## Co₃IrLi₄Te₈ [R3̄m]
GGA-PBEsol results
energy of formation: -0.3 eV/atom

## Ba₂N₂Ni [I4/mmm]
mTASK results
net moment: 0.4 μB/atom

## Ga₃Ni₁₂Os [P4/mmm]
r²SCAN results
calculated band gap: 0.0 eV

## CoNi₃Pt₄ [I4/mmm]
WC results
volume: 13 Å³/atom

## Ti [P6/mmm], +0.5% uniaxial strain along [0001]
r²SCAN results
remark: doubtful: the average over energy may be far from the value at the Fermi level itself, and can even change the other way
density of states within about 0.2 eV of the Fermi level: 0.846 states/eV per atom

## Br₂ClCs₂INi [Pm]
r2SCAN+rVV10 results
remark: doubtful
mean electron mass: 1.19 m_e

## LiPt₈ [I4/mmm]
GFN1-xTB (tight binding) results
volume: 16 Å³/atom

## HfMoS₆Sn [P3m1], at 2 GPa
OFR2 results
calculated band gap: 0.0 eV

## Cu₅Ni [Cmmm], at 5 GPa
GGA-PBEsol results
volume: 11 Å³/atom

## CdTe₂Zn [R3m], under biaxial strain of -3% in the (0001) plane
r²SCAN results
energy relative to the unstrained cell: 16.09 meV/atom
mean in-plane stress, positive in tension: -2.716 GPa

## CdZnSeTe [R3m]
LDA results
volume: 27 Å³/atom

## CaBi2TiO6 [R3]
SevenNet-0 (machine-learned potential) results
bulk modulus: 73 GPa

## RhCo2Cu2Al [Imm2]
PET-OMat-S (machine-learned potential) results
energy of formation: 0.0 eV/atom

## Mg₂OSc₆ [Fm3̄m], -4.5% biaxial strain in (110), no Poisson relaxation
r²SCAN results
mean distance to the nearest neighbour: 2.379 Å
shortest distance from Mg to its first shell of neighbours: 3.071 Å
longest distance from Mg to its first shell of neighbours: 3.216 Å

## Hf₃O₈Zr [P4̄m2]
GGA-PBEsol results
calculated smallest direct gap: 4.339 eV

## SSe₃TaV [P3m1], in the unit cell of TaSnSSe₃
optB88-vdW results
net moment: 0.2 μB/atom

## Al₅AsGa₃Sb₇ [R3m]
r²SCAN results
volume: 28 Å³/atom

## BaP₂Ti [R3̄m], in the unit cell of BaHfP₂
GGA-PBEsol results
elastic Debye temperature: 325.5 K

## C₁₁H₁₇NSe₃ [P1]
HSE06+D3 results
remark: doubtful: the cell isn't fully relaxed
calculated smallest direct gap: 3.745 eV
hole mass (harmonic mean over directions): 5.795 m_e

## C₇H₃ClN₂O₂ [P1̄], +2.25% biaxial strain in (001), no Poisson relaxation
rVV10 results
remark: doubtful
hole mass (harmonic mean over directions): 3.994 m_e

## chalcopyrite As₂MgSi [I4̄2d], under biaxial strain of -3% in the (100) plane
GGA-PBEsol results
volume: 23 Å³/atom

## CGeSn [P3̄m1]
rSCAN results
remark: doubtful: it includes the strain energy of another functional's geometry
energy of formation: 0.6 eV/atom

## FeIr₂Zn [P4/mmm], +3% biaxial strain in (001), no Poisson relaxation
TPSS results
density of states within about 0.4 eV of the Fermi level: 0.809 states/eV per atom
largest spin moment on one atom: 2.633 μB

## C₄H₈N₃O₄P [P1]
TASK results
remark: doubtful
hole mass (harmonic mean over directions): 5.656 m_e